First-principles data

| Formula | Space group | Case | Theory | Remark | Surface energy [J/m^2] |
|---|---|---|---|---|---|
| Ti4Mo | I4/m | (100) surface, 3.6 Å film | DFT-PBEsol | - | 2.41 |
| V2Mo5(001) slab | C2/m | d_slab = 6.8 Å | DFT-PBEsol | - | 3.61 |
| Al4Si(100) slab | I4/m | d_slab = 12.5 Å | DFT (LDA) | doubtful: it includes the strain energy of another functional's geometry | 1.14 |
| NbCuAl(100) slab | I4mm | d_slab = 8.6 Å | DFT-HSE06 | doubtful: it includes the strain energy of another functional's geometry | 2.24 |
| RbLi2BiCl6 | R-3 | (11-20) surface, 13.1 Å film | DFT (LDA) | doubtful: it includes the strain energy of another functional's geometry | 0.22 |
| Ba5Mg(100) slab | C2/m | d_slab = 6.8 Å | DFT-PBEsol | - | 0.36 |
| BaY3Ru(10-10) slab | P63/mmc | d_slab = 13.4 Å | PET-OMAD-S (machine-learned potential) | - | 0.36 |
| HfPtGe | Pnma | (001) surface, 19.1 Å film | DFT-HSE06 | doubtful: it includes the strain energy of another functional's geometry | 2.34 |
| Zr2V3Ir(10-10) slab | P63/mmc | d_slab = 4.4 Å | HSE12s | doubtful: it includes the strain energy of another functional's geometry | 2.31 |
| Tl5BiSe4(010) slab | C2/m | d_slab = 6.4 Å | DFT-r2SCAN | doubtful: it includes the strain energy of another functional's geometry | 0.35 |
| Rh2AgZn3(110) slab | P4/mmm | d_slab = 8.6 Å | SevenNet-0 (machine-learned potential) | - | 1.30 |
| RuCo2CuAl4(100) slab | I4/mmm | d_slab = 5.9 Å | DFT-PBEsol | - | 2.28 |